| Crystal | System | Theory | Remark | Doped-to-undoped band velocity ratio at the Fermi surface, corrected for supercell band folding | Bloch character of the unfolded band at the Fermi energy [%] | Projection of the band onto I atoms at the Fermi surface [%] | Projected weight of the undoped band on the atom to be replaced, at the Fermi surface [%] |
|---|---|---|---|---|---|---|---|
| F-43m ZnTe containing 2.8×10²⁰ cm⁻³ of I_Te defects (1.56% of Te sites) | ordered neutral dopants, r2SCAN+rVV10 lattice parameters of the pristine host, spin-orbit coupling neglected | DFT-r2SCAN | not checked against measurements | 0.98 | 98 | 1.5 | 0.7 |